{"compound": "GaAlBAs3(100) surface", "space_group": "Imm2", "system": "9.4 Å thick film", "method": "vdW-DF3-opt2", "remark": "doubtful: it includes the strain energy of another functional's geometry", "surface energy [J m-2]": 0.8}
{"compound": "InGaP2", "space_group": "R-3m", "system": "(11-20) surface, 4.0 Å film", "method": "DFT-r2SCAN", "valence band maximum below the vacuum level [eV]": 5.0}
{"compound": "intermetallic CaHf2Ir2", "space_group": "I4/mmm", "method": "DFT-r2SCAN", "density of electronic states g(E) within roughly 0.2 eV on either side of the Fermi level [states/eV per atom]": 0.643}
{"compound": "magnesium tin antimonide Mg4SnSb", "space_group": "P4/mmm", "system": "(101) facet, 15.7 Å thick film", "method": "DFT-HSE06", "remark": "doubtful: it includes the strain energy of another functional's geometry", "surface energy [J m-2]": 0.5}